{"compound": "low-density amorphous InGaZnO4 (5.53 g/cm³)", "system": "Zn atom (bonded to 3 O at 1.88 to 2.00 Å), undefected host, quenched structure no. 5", "method": "r2SCAN with semicore states", "remark": "such values missed their lab check; a learned potential made the glass", "⁶⁷Zn quadrupolar coupling constant C_Q [MHz]": 50.5}